Computed values

| Crystal | Symmetry | Functional | Static dielectric constant κ |
|---|---|---|---|
| P2 S6 Sn1 | Fdd2 | r2SCAN+rVV10 | 8 |
| K3 O12 Sc2 V3 | Ia-3d | r2SCAN | 14 |